Calculated properties

Q: What does DFT (r2SCAN) give for Sc₂HfGa₆ [P6/mmm, #191]?
A: The bare conduction-electron plasma energy Ep is 4.73 eV, the lowest of the three principal unscreened plasma energies is 3.75 eV, the lowest plasmon frequency is 15.52 eV, the solar absorptance αs (opaque) is 42 %, the daylight transmittance of a 10 nm film is 20 % and the bandwidth of hyperbolic dispersion is 0.00 eV.

Q: What does r²SCAN+rVV10 give for La4RhTe2Se [P2/m]?
A: The bare conduction-electron plasma energy Ep is 2.24 eV, the lowest of the three principal unscreened plasma energies is 1.63 eV, the lowest plasmon frequency is 13.31 eV, the solar absorptance αs (opaque) is 64 %, the daylight transmittance of a 10 nm film is 52 % and the bandwidth of hyperbolic dispersion is 0.00 eV.

Q: What does DFT (r2SCAN) give for Ba3Au9Sn2 [Immm]?
A: The bare conduction-electron plasma energy Ep is 3.66 eV, the lowest of the three principal unscreened plasma energies is 3.25 eV, the lowest plasmon frequency is 10.08 eV, the plasmonic quality factor −ε1/ε2 at 633 nm is 0.47, the solar absorptance αs (opaque) is 37 % and the daylight transmittance of a 10 nm film is 31 %.

Task: estimate the DFT (r2SCAN) result for MgPt₇ [Fm3̄m, #225].
Answer: bare conduction-electron plasma energy Ep 7.00 eV, plasmonic quality factor −ε1/ε2 at 633 nm 1.3, solar absorptance αs (opaque) 21 %, daylight transmittance of a 10 nm film 25 % and mean imaginary dielectric constant ε₂ due to interband transitions at wavelengths of 800 to 2500 nm 48